Simulation summary

With PBEsol, we obtain for a slab model of the (001) surface of iron(II) fluoride (FeF2) (about 10 Å thick, with bromine in place of the outermost fluorine) an E_vac − E_CBM of 5.37 eV. With r2SCAN, we obtain for a (1 0 0)-oriented surface of vanadium molybdenum tantalum oxide (VMoTaO6) (P-421m) (slab thickness = 7.1 Å) an E_vac − E_CBM of 5.11 eV.